Compound; Space group; Case; Theory; Remark; Result
the gas-phase dissociation SiBr(NMe2) → SiBr + NMe2; -; -; CCSD(T)//ωB97X-D3(BJ); not checked against measurements; BDE(0 K) 4.04 eV
rutile TiO₂; -; magnesium substitutional on titanium (Mg_Ti), charge -1, spin 1/2, about Cs symmetry, nucleus: O with 3 Ti at 1.93 to 2.01 Å, 2.76 Å from the atom with the most spin, mean of 2 alike; PBEsol on HSE06 geometries; this charge is never the stable one; "Fermi contact hyperfine coupling a_iso of ¹⁷O -2.31 MHz; anisotropic ¹⁷O hyperfine coupling constant b (A∥ = a + 2b) -5.05 MHz; ¹⁷O nuclear quadrupole coupling e²Qq/h 1.13 MHz; Voronoi spin population of the atom 0.031 electrons"
polar orthorhombic Hf₀.₅Zr₀.₅O₂ (space group 29) with cation-site Sr at 3.12% and compensating O vacancies on 1.56% of the O sublattice; -; (111) epitaxial film, +2% biaxial strain, alloy modeled by one Zr₁₆Hf₁₅SrO₆₃ SQS; DFT (PBEsol); not checked against measurements; "lattice parameter a 5.295 angstrom; b-axis lattice constant 5.083 angstrom; lattice parameter c 5.111 angstrom"
B-Nb2O5; C2/c; interstitial As; HSE06 hybrid DFT; "a lower state may be missing; this method missed its lab check"; "upper limit of the stable charge-state range 5 e; q_min (lowest stable charge state) -1 e"